{"compound": "amorphous In-Ga-Zn oxide (In:Ga:Zn = 1:2:1)", "system": "In atom (with a share of the trapped electrons; neighbours O at 2.18, 2.20, 2.30 and 2.38 Å; nearest metal Ga at 2.70 Å; 1.98 Å from the defect) at an O vacancy (charge 0; the missing O was bonded to 1 In and 3 Ga; nearest metals Ga at 1.4 Å, In at 2.0 Å, Ga at 2.3 Å, Ga at 2.6 Å and Ga at 3.5 Å)", "method": "r2SCAN meta-GGA", "remark": "such values missed their lab check, which had only other elements; a learned potential made the glass", "quadrupole coupling C_Q of ¹¹⁵In [MHz]": -264, "field-gradient asymmetry η": 0.88}
{"compound": "tantalum metal (Ta)", "space_group": "No. 229", "system": "Ru randomly substituted for Ta, 12.0 defects per 100 lattice sites", "method": "GGA-PBEsol", "root-mean-square displacement of the atoms from their lattice sites [Å]": 0.06, "largest principal strain against the perfect crystal at equal volume (in any cell, uncertain by up to 2 points) [%]": 0.2}
{"compound": "the first transition state in the aqueous cleavage of the In-As bond of In(OH)2(H2O)-AsH2 (a cluster model of InAs) by HF", "system": "6 further explicit waters, etchant at 1 mol/L, a path on which the metal first binds the new group; at this point: H transfer", "method": "B3LYP-D4/C-PCM", "In-As distance (bond to the leaving group) [Å]": 2.605, "magnitude of the imaginary frequency [cm-1]": 467}
{"compound": "W_2 on clean InP(110)", "system": "minimum-energy geometry found, adsorbate–surface reaction allowed", "method": "GGA-PBEsol", "remark": "the same calculation in r2SCAN+rVV10 missed its lab check; an atom lies within the surface; the lowest form lies wholly beneath the top layer; it reacts with the surface, and a lower structure may well be missing", "binding energy per atom against isolated adatoms (positive if bound) [eV]": 0.59, "energy per atom relative to the bulk metal [eV]": 2.01}
{"compound": "lone Co adatom on the Pb-alloyed Cu(100) surface, with Pb in 25% of top-layer sites", "method": "RPBE", "remark": "the same calculation in r2SCAN+rVV10 missed its lab check on metal adatoms; the adatom is metastable, as it's lower once it enters or rearranges the surface; the added element's arrangement is assumed", "adsorption energy from the free atom (negative if bound) [eV]": -2.338}
{"compound": "extra Rh atom in ordinary-density amorphous SiO₂ built by bond switching", "system": "net charge -1, mean of per-cell minimum-energy sites", "method": "r2SCAN meta-GGA", "remark": "this method missed its lab check; the glass is a bond-switching model", "distance from Rh to its nearest atom [Å]": 1.98}
{"compound": "hafnon (hafnium orthosilicate)", "system": "Au substitutional on Si", "method": "r2SCAN with HSE06 band edges", "remark": "spin-orbit coupling matters here, and is left out; less sure for a partly filled d or f shell; the host's gap may be too narrow", "transition level above valence band (+1/0) [eV]": 1.47, "transition level below conduction band (+1/0) [eV]": 5.77, "transition level above valence band (0/-1) [eV]": 2.30, "transition level below conduction band (0/-1) [eV]": 4.94, "transition level above valence band (-1/-2) [eV]": 3.63, "transition level below conduction band (-1/-2) [eV]": 3.61}
{"compound": "Ag at the (11-23)[1-100] symmetric tilt grain boundary of hcp Ru", "system": "Ru substitutional site, 0.6 Å off the boundary plane, 1 solute/0.83 nm²", "method": "r2SCAN meta-GGA", "remark": "this method missed its lab check", "segregation energy from a substitutional site in bulk Ru (negative if bound) [eV]": -0.80}
{"compound": "rutile titania", "space_group": "No. 136", "system": "Fe substitutional on Ti, spin magnetic moments of 3 and 4 μB in charge states +1 and 0, respectively", "method": "HISS", "remark": "one charge is never the lowest (negative U); the spin is unsure; depends on the cell's size; the host itself traps this carrier about as well; this method missed its lab check", "transition level above valence band (+1/0) [eV]": 0.46, "transition level below conduction band (+1/0) [eV]": 3.70}
{"compound": "alpha-Al2O3", "space_group": "R-3c", "system": "Zn on Al's site next to a vacancy of Al, in its lowest form at each charge", "method": "HSE06 hybrid DFT", "remark": "the spin is unsure; the supercell may bias an open shell's anisotropy; not checked against measurements", "transition level above the valence band top at a hydrostatic volume change of -1.5% (-1/-2) [eV]": 1.837, "transition level above the valence band top at a hydrostatic volume change of +1.5% (-1/-2) [eV]": 1.796, "transition level above the valence band top at -2% biaxial strain in the (001) plane (-1/-2) [eV]": 1.786, "transition level above the valence band top at +2% biaxial strain in the (001) plane (-1/-2) [eV]": 1.634, "transition level above the valence band top at -1% strain under uniaxial stress along [100] in the most favourable orientation (-1/-2) [eV]": 1.794, "transition level above the valence band top at +1% strain under uniaxial stress along [100] in the most favourable orientation (-1/-2) [eV]": 1.781}
{"compound": "W substituting for Ti at the coincidence interface of C54 TiSi₂(001) with Ta-terminated WC-type TaN(0001)", "system": "a single solute atom per 1.38 nm², 7:19 in-plane cell ratio, misoriented by 4.2°, TaN strained -1.2%/-1.8%, shortest axis taken as a and longest as c", "method": "r2SCAN meta-GGA", "remark": "this method missed its lab check; an idealized interface, with no sites tried inside the TaN; the host has moments that may be an artifact; the conductor would break within itself first", "Rice-Wang change in the work of separation per solute atom (negative if embrittling) (solute on the TaN fracture surface) [eV]": 2.70, "change in the work of separation per area (solute on the TaN fracture surface) [J/m²]": 0.31}
{"compound": "reaction CuCl* → Cu* + Cl* on Al-terminated θ-CuAl₂(001) precovered with 6.2 C₂H₅ per nm²", "system": "slab cell with a surface area of 1.46 nm²", "method": "RPBE//rev-vdW-DF2", "remark": "this method puts whole depositions too far uphill; the surface itself rearranges; the layer rearranges into a lower form than its reference; an adsorbed atom has sunk below the surface; the layer has a lower arrangement that the search missed", "reaction energy (each species adsorbed separately) [eV]": -0.47}
{"compound": "non-crystalline Ga-Zn oxide of metal composition Ga:Zn = 5:1", "system": "O atom (bonded to 4 Ga; 2.90 Å from the defect) at an O vacancy (charge 0; the missing O was bonded to 3 Ga; nearest metals Ga at 1.5 Å, Ga at 1.6 Å, Ga at 2.8 Å, Ga at 3.1 Å and Ga at 3.7 Å)", "method": "r2SCAN meta-GGA", "remark": "such values missed their lab check; a learned potential made the glass", "quadrupole coupling C_Q of ¹⁷O [MHz]": 2.41, "field-gradient asymmetry η": 0.82}
{"compound": "dissociation of adsorbed SiHCl₃ into adsorbed SiCl₃ and H on the N-covered, Si-terminated Mo₃Si(110) surface (11.8 N nm⁻²)", "system": "slab cell with a surface area of 1.35 nm²", "method": "r2SCAN+rVV10//rev-vdW-DF2", "remark": "the same calculation in rev-vdW-DF2 missed its lab check on clean surfaces' barriers; the surface itself rearranges; the layer rearranges into a lower form than its reference; the layer has a lower arrangement that the search missed; counts from the reactant's rearranged layer; may include a further rebuilding of the surface", "activation barrier from the adsorbed reactant [eV]": 0.57}
{"compound": "ZrCpCl adsorbed on Al-terminated D023-ZrAl3(110)", "method": "RPBE//rev-vdW-DF2", "remark": "the same calculation in rev-vdW-DF2 missed its lab check", "formation energy (against Zr(s), CH4(g), HCl(g) and H2(g)) [eV]": 3.14}
{"compound": "non-crystalline In-Zn oxide of metal composition In:Zn = 1:5", "system": "Zn atom (bonded to 4 O; 3.86 Å from the defect) at an O vacancy holding one H (charge -1; as H on metal; the missing O was bonded to 4 Zn; nearest metals Zn at 1.9 Å, Zn at 1.9 Å, Zn at 2.0 Å, Zn at 2.5 Å and In at 3.0 Å)", "method": "HSE06 on r2SCAN geometries", "remark": "such values missed their lab check; a learned potential made the glass; it may ionize in a larger cell; metals trap two of the electrons, and in HSE06 such forms are almost never as stable as charge +1", "quadrupole coupling C_Q of ⁶⁷Zn [MHz]": 35.1}
{"compound": "zinc blende GaN with Be on 25% of the cation sites and Zr on 25% of the cation sites", "system": "stress-free, one quasi-random Ga24Be12Zr12N48 cell", "method": "r2SCAN+rVV10", "effective coordination number of Ga": 4.0, "mean bond length of Ga [Å]": 1.954, "effective coordination number of Zr": 4.0, "mean bond length of Zr [Å]": 2.058, "effective coordination number of Be": 3.7, "mean bond length of Be [Å]": 1.809}
{"compound": "HBr adsorbate on a bare β-Si₃N₄(10-10) slab", "system": "associative (non-dissociative) adsorption at 0.76 nm⁻²", "method": "rev-vdW-DF2//r2SCAN+rVV10", "remark": "not checked against measurements; at best metastable, as a reacted form is lower in r2SCAN+rVV10", "adsorption energy (negative if bound) [eV]": -0.66}
{"compound": "C-type yttria", "system": "F-F pair (F_O–F_O), charge +1, spin 1/2, about C1 symmetry, nucleus: Y with 5 O at 2.21 to 2.35 Å and 1 F at 2.49 Å, 4.07 Å from the atom with the most spin, mean of 2 alike", "method": "HSE06 hybrid DFT", "remark": "hardly checked against measurements for such a metal; this charge is never the stable one; the orbital term is left out, and may be large; the isotropic part lacks core polarization", "principal ⁸⁹Y hyperfine value (smallest in size) [MHz]": -26.9, "principal ⁸⁹Y hyperfine value (middle in size) [MHz]": -27.7, "principal ⁸⁹Y hyperfine value (largest in size) [MHz]": -37.0}
{"compound": "gaseous Te(NEt2)(OH)", "system": "name: (diethylamido)(hydroxo)tellurium", "method": "G0W0@ωB97X-D3(BJ)//ωB97X-D3(BJ)", "remark": "not checked against measurements", "binding energy of occupied level 8 (counted from the highest, with levels of like energy grouped) [eV]": 13.2, "binding energy of occupied level 9 (counted from the highest, with levels of like energy grouped) [eV]": 13.5, "binding energy of occupied level 10 (counted from the highest, with levels of like energy grouped) [eV]": 13.8, "binding energy of occupied level 11 (counted from the highest, with levels of like energy grouped) [eV]": 14.3, "binding energy of occupied level 12 (counted from the highest, with levels of like energy grouped) [eV]": 15.4, "binding energy of occupied level 13 (counted from the highest, with levels of like energy grouped) [eV]": 15.5}
{"compound": "one Br atom on free-standing pristine monolayer 1H-WS2", "system": "where it lands", "method": "rev-vdW-DF2 on r2SCAN+rVV10 geometries", "net spin moment [μB]": 1}
{"compound": "scission of surface-bound IrH(PF₃)₄ into surface-bound IrH(PF₃)₃ and PF₃ on Ir(111) predosed with P to 5.0 atoms/nm²", "system": "slab cell with a surface area of 1.61 nm²", "method": "harmonic transition-state theory on RPBE//rev-vdW-DF2", "remark": "the surface itself rearranges; the layer rearranges into a higher form than its reference, and a lower one may exist", "log10 of the backward rate constant in s⁻¹ (300 °C, per site at unit coverages)": -5.0}
{"compound": "gaseous W(CO)4(NMe3)", "system": "name: tetracarbonyl(trimethylamine)tungsten", "method": "ωB97M-V without VV10//ωB97X-D3(BJ)", "remark": "not checked against measurements", "mean static electronic polarizability [Å³]": 23.5}
{"compound": "gas-phase dissociative electron attachment e⁻ + Pt(vtms)(CO)2 → Pt(CO)2⁻ + SiMe3(vinyl)", "system": "vtms: vinyltrimethylsilane", "method": "ωB97M-V//ωB97X-D3(BJ)", "remark": "not checked against measurements", "thermochemical threshold energy at 0 K [eV]": 0.48}